First-principles data

Compound  Symmetry  System  Theory  Remark  Result
cubic iridium  Fm3̄m  (354) face, stepped surface with (111) terraces, unreconstructed  r2SCAN+rVV10 on rescaled PBEsol geometries  not checked against measurements  surface energy σ 3.25 J/m2
diffusion of the pair of substitutional Cr and a vacancy on Al sites in bulk corundum Al2O3  -  charge state -3  DD-PBE0  not checked against measurements; no finite-size charge correction  migration energy 3.02 eV
second transition state in the aqueous cleavage of the Si-N bond of Si(NH2)2F-NHSiH3 (a cluster model of silicon nitride) by two HF  -  3 further explicit waters, etchant at 1 mol/L, its parts already together, associative path; at this point: H transfer  ωB97M-V/SMD//B3LYP-D4  -  Wiberg bond index of the Si–N bond to the leaving group 0.82; partial charge on the central Si from IAO population analysis 1.88 e; leaving-nitrogen IAO charge -1.18 e
the gas-phase dissociative ionization e⁻ + GeMeF3 → GeF3 + CH3⁺ + 2 e⁻  -  -  ωB97M-V//ωB97X-D3(BJ)  not checked against measurements  Eth (thermochemical, 0 K) 13.39 eV